DFT results

monoclinic LiCeIn2Cl6 (C2/m) was studied in r²SCAN+U, where its onset of opposite-spin states below the top of the valence band equals 0.92 eV and its width of the fully spin-polarized energy window above the CBM equals 0.38 eV. rhombohedral K4Ac3PuO8 (R-3m) was studied in r²SCAN+U, where its onset of opposite-spin states below the top of the valence band equals 2.08 eV and its width of the fully spin-polarized energy window above the CBM equals 0.10 eV. hexagonal Eu4OBr6 (P6_3mc) was studied in r²SCAN+rVV10, where its onset of opposite-spin states below the top of the valence band equals 3.86 eV and its width of the fully spin-polarized energy window above the CBM equals 0.46 eV. trigonal NaPbCrF6 (P-31c) was studied in r²SCAN+U, where its onset of opposite-spin states below the top of the valence band equals 1.06 eV and its width of the fully spin-polarized energy window above the CBM equals 0.81 eV.